## ordered W0.75Mo0.25Mn2 (space group P3m1, trigonal), W_Mn⁰ (site 4 of 4), relative to the pure elements, supercell of 36 atoms
HSE06 results
remark: doubtful: it includes the strain energy of another functional's geometry
E_f: -1.37 eV

## Cu2InAlSSe3 (space group P1, triclinic), Xe_i⁰, relative to the pure elements, supercell of 40 atoms
r²SCAN results
E_f: 4.79 eV

## Sn2Si6C7Ge (space group R3m, rhombohedral), Ge_i⁰, relative to the pure elements, supercell of 48 atoms
r²SCAN+SOC results
remark: doubtful: it includes the strain energy of another functional's geometry
E_f: 2.67 eV

## In2Al2P3As (space group Fmm2, orthorhombic), In_i⁰, relative to the pure elements, supercell of 32 atoms
PBEsol+D3(BJ) results
remark: doubtful: it includes the strain energy of another functional's geometry
E_f: 3.48 eV

## Zr5Pb3P (space group P63/mcm, hexagonal), Va_Zr⁰ (17-fold site), relative to the pure elements, supercell of 36 atoms
BEEF-vdW results
remark: doubtful: it includes the strain energy of another functional's geometry
E_f: 2.33 eV

## Mg3Cd3Zn2S8 (space group P-4, tetragonal), Zn_i⁰, relative to the pure elements, supercell of 32 atoms
MACE-MPA-0 (machine-learned potential) results
E_f: 2.35 eV

## TaRuSi (space group P21/m, monoclinic), Ru_Si⁰ (next to 3 Ru and 6 Ta), relative to the pure elements, supercell of 36 atoms
HSE06 results
remark: doubtful: it includes the strain energy of another functional's geometry
E_f: 2.78 eV

## KBe4As3 (space group P4/mmm, tetragonal), Va_As⁰ (8-fold site), relative to the pure elements, supercell of 32 atoms
PBEsol results
remark: doubtful
E_f: 2.79 eV